Calculated properties

A sheet of TlI (+0.5% biaxial strain in its plane) was studied in WC, where its computed smallest direct gap equals 2.700 eV.